Calculated properties

Task: estimate the r²SCAN+U result for AgFeV2O7 (space group #2).
Answer: distance between the nearest vanadium and oxygen atoms 1.63 Å, distance between the nearest iron and oxygen atoms 1.95 Å and distance between the nearest silver and oxygen atoms 2.19 Å

Q: What does r2SCAN give for Sr2Ca3P4 (space group #14)?
A: The shortest P–P bond length is 2.30 Å, the distance between the nearest calcium and phosphorus atoms is 2.82 Å and the distance between the nearest strontium and phosphorus atoms is 2.99 Å.